At the DFT (r2SCAN) level, the (100) surface of Al5P3As2 [C2] (13.2 Å film) shows a γ_surf of 1.6 J/m^2.
According to DFT-PBEsol, Hf at the Ti position (Hf(Ti)) in TiMoSi (titanium molybdenum silicide) [P31m] (1 in 9) has a density of states within about 0.4 eV of the Fermi energy of 0.829 states/eV per atom.
According to hybrid DFT (HSE06), a (110) thin film of CuAl5 intermetallic (about 9 Å thick ({111} on the underlying cubic axes), with Ga for the outermost Al) has a density of states within about 0.2 eV of the Fermi energy of 0.332 states/eV per atom.
At the vdW-DF2 level, a (110) thin film of Ba2SrZn intermetallic (about 8 Å thick, with La for the outermost Ba) shows a density of states within about 0.2 eV of the Fermi energy of 1.478 states/eV per atom.
At the hybrid DFT (HSE06) level, the (001) surface of RbSrCl3 (rubidium strontium chloride) [Pnma] (7.6 Å film) shows an ionization potential (IP) of 7.6 eV.
According to DFT (r2SCAN), a neutral vacancy on the Se sublattice (V(Se)) (site 1 of 5) in a sheet of TiSn4Se10 (titanium tin selenide) (30-atom cell, from the pure elements) has a defect formation energy of 1.2 eV.
At the DFT (r2SCAN) level, La2RuAlO6 (lanthanum ruthenium aluminum oxide) [R-3] shows an a-axis length of 5.554 Å, a c of 13.12 Å, a theoretical density of 7.131 g cm⁻³, an average distance from each atom to its closest neighbor of 2.018 Å and a minimum atomic pair distance r_min of 1.897 Å.
At the DFT-PBEsol level, a neutral Se-on-Cr antisite (Se(Cr)) (site 1 of 3) in pseudo-hollandite TlCr5Se8 (28-atom cell, from the pure elements) (remark: doubtful: it relaxed to a cell whose proportions differ from the given one's by over 8%) shows a defect formation energy of 2.3 eV.
According to SevenNet-l3i5 (machine-learned potential), Cd2Zn8Se3S5Te2 [C2] has a maximum phonon frequency at Γ (simulation cell) of 281.5 cm⁻¹ and a formation energy referenced to the Imm2 phases of CdZn4Se4Te and CdZn4S4Te of 7.033 meV/atom.
According to DFT (r2SCAN), BiInO3 [Pna21] has a theoretical Eg (direct) of 3.579 eV.
According to DFT (r2SCAN), W3SeO12 [C2] has an average electron effective mass of 0.70 m_0.
According to DFT (r2SCAN), a neutral Te-on-Bi antisite (Te(Bi)) (next to 2 Se and 4 Te) in a sheet of Bi2Sb4SeTe8 (30-atom cell, from the pure elements) has a defect formation energy of 1.5 eV.
According to PET-OMat-S (machine-learned potential), Hf3Zr3Fe8In2 [Cm] has a shear modulus (VRH average) of 80.92 GPa, a VRH Young's modulus of 206.1 GPa, a maximum phonon frequency at Γ (simulation cell) of 240.5 cm⁻¹, a formation energy referenced to the R-3m phases of Hf3Fe4In and Zr3Fe4In of -6.611 meV/atom, a Poisson's ratio (Voigt–Reuss–Hill average) of 0.274 and a longitudinal acoustic velocity (polycrystalline average) of 5.087 km s⁻¹.
According to MACE-MPA-0 (machine-learned potential), the (11-20) surface of LaFe [R-3m] (5.9 Å film) has a γ_surf of 1.0 J/m^2.
According to MS-PBEl, a neutral vacancy on the H sublattice (V(H)) (5-fold site) in CsKPdH2 (cesium potassium palladium hydride) [I4mm] (25-atom cell) has a total spin magnetic moment of the cell of 1 Bohr magnetons and a largest local magnetic moment (spin contribution) of 0.162 Bohr magnetons.
At the hybrid DFT (HSE06) level, Sn at the Cu position (Sn(Cu)) (site 2 of 2) in famatinite (Cu3SbS4) (1 in 12) (remark: doubtful: it includes the strain energy of another functional's geometry) shows a substitution energy E_sub of 2.2 eV.
At the MACE-MPA-0+D3(BJ) (machine-learned potential) level, Sc3Cd2InO8 (scandium cadmium indium oxide) [Cm] shows a shear modulus (VRH average) of 32.40 GPa, a VRH Young's modulus of 90.11 GPa and a Poisson's ratio (Voigt–Reuss–Hill average) of 0.391.
At the DFT (LDA) level, Bi at the Sb position (Bi(Sb)) (3-fold site) in Sb2AsSe2 [C2/m] (1 in 12) (remark: doubtful: it includes the strain energy of another functional's geometry) shows a substitution energy E_sub of -0.1 eV.
According to SevenNet-0 (machine-learned potential), LaU3As4 (lanthanum uranium arsenide) [Pm-3m] has a K0 of 79 GPa.
At the hybrid DFT (HSE06) level, the (010) surface of Al2B2N3As [Cm] (4.0 Å film) (remark: doubtful: a label or description may not fit the structure that was computed) shows a theoretical Eg (direct) of 1.813 eV.
At the DFT (r2SCAN) level, Si at the Al position (Si(Al)) (next to 5 Al) in BaRhAl6 intermetallic [P4/mmm] (1 in 24) shows a density of states within about 0.4 eV of the Fermi energy of 0.341 states/eV per atom.
At the EAM (force field) level, the (0001) surface of TaCo2Ni intermetallic [R-3m] (6.2 Å film) shows a γ_surf of 2.1 J/m^2.
At the DFT-PBEsol level, a (11-20) film of Ge3C (about 7 Å thick ({110} on the underlying cubic axes), with Sn for the outermost Ge) shows an average distance from each atom to its closest neighbor of 2.103 Å, a thickness between the outermost atoms of 7.386 Å and a first-neighbor distance from a substitutional site to the film's host atoms of 2.678 Å.
According to DFT (r2SCAN), H2MgHgO2F2 [Pm] has an average volume per atom of 10 Å^3/atom.
According to DFT (r2SCAN), the (001) surface of Y4Ge2N [I4/mmm] (15.1 Å film) has a density of states within about 0.2 eV of the Fermi energy of 0.601 states/eV per atom.
According to DFT (r2SCAN), Hf at the Ti position (Hf(Ti)) (next to 4 Ir, 4 Rh and 4 Ti) in Ti3IrRh2 intermetallic [P4/mmm] (1 in 12) has a substitution energy E_sub of 0.0 eV.
At the SCAN+rVV10 level, a neutral vacancy on the Hf sublattice (V(Hf)) (next to 2 C and 1 N) in Hf8C3N2 [C2/m] (26-atom cell, from the pure elements) (remark: doubtful: it includes the strain energy of another functional's geometry) shows a defect formation energy of 3.9 eV.
According to DFT-PBEsol, Li at the Ga position (Li(Ga)) in Sc2ZnGa intermetallic [P4/mmm] (1 in 8) has a density of states within about 0.4 eV of the Fermi energy of 0.712 states/eV per atom.
According to r2SCAN+D3(BJ), Hf at the Y position (Hf(Y)) in a sheet of Y2CI2 (1 in 14) has a substitution energy E_sub of 0.6 eV.
According to DFT (r2SCAN), Ru3Co2Rh3 intermetallic [Pmm2] has a ΔEf of 0.1 eV atom⁻¹.
According to hybrid DFT (HSE06), Ba2Ag intermetallic [P31m] has a density of states within about 0.4 eV of the Fermi energy of 0.980 states/eV per atom.
According to DFT (r2SCAN), a neutral Ge-on-Ir antisite (site 2 of 3) in La2FeIr4Ge3 [P-4m2] (30-atom cell) (remark: not the ground state) has a mean outward relaxation of the nearest neighbours around the defect of 0.073 Å and a max. displacement of host atoms of 0.078 Å.